At the r2SCAN+U level, BaNi3V2O8(OH)2 [R-3m, No. 166] shows a modulus of elasticity in shear of 41 GPa and a Young modulus of 108 GPa.